First-principles data

formula	space group	theory	band gap with spin-orbit coupling in r2SCAN [eV]
AgBiOI₂	#129	r²SCAN with spin-orbit coupling	0.33
LaBiOSe₂	#166	r²SCAN with spin-orbit coupling	0.47
LuYCl6	R3	r²SCAN with spin-orbit coupling	5.21
MgReH9	R3	r²SCAN with spin-orbit coupling	5.08